bismuth nickelate (BiNiO3) (R3c), moments aligned ferromagnetically; DFT (LDA); ΔEf -1.3 eV/atom
MgCd2Se3 (P63mc); DFT-PBEsol; mean atomic volume 28 Å3/atom
Gd2CuHgAl6 (P4mm); PBE+U; ΔEf -0.4 eV/atom
ScB3N4 (C2/m); DFT (LDA); mean atomic volume 8 Å3/atom
ZrNbN2 (P4/mmm), -1.5% [100] uniaxial strain; DFT-PBE; density of electronic states g(E) within roughly 0.2 eV on either side of the Fermi level 0.458 states/eV per atom; energy relative to the unstrained structure 2.691 meV/atom; uniaxial stress σ (positive in tension) -5.037 GPa
Sn4S2SeTe (Pm), biaxial ε∥ = -1%, (100) plane; GLLB-SC; reciprocal of the direction-averaged inverse hole effective mass 0.364 m_e
Hf3VO8 (C2/m); CHGNet 0.3.0 (machine-learned potential); mean atomic volume 12 Å3/atom
BaHgPb (C2/m), biaxial ε∥ = +3%, (001) plane; DFT-r2SCAN; length of lattice vector a 12.58 angstrom; cell length b 5.488 angstrom; cell parameter along the c axis 8.664 angstrom; density 8.634 g/cm³; mean nearest-neighbor separation 3.223 angstrom; minimum first-shell coordination distance d_min of Pb 3.122 angstrom